DFT results

Formula, Space group, Method, Offset of the lowest direct gap above the band gap calculated with DD-RSH-CAM [eV]
Mg4CdSe5, P3m1, DD-RSH-CAM with spin-orbit coupling, 0.00